First-principles data

An O atom (bonded to 2 In and 2 Zn at 2.02 to 2.27 Å) in InGaZnO4 in the amorphous state (pristine, quenched model 5) was studied in r²SCAN with semicore states (remark: such values missed their lab check; a learned potential made the glass), where its ¹⁷O QCC (C_Q) equals 2.56 MHz.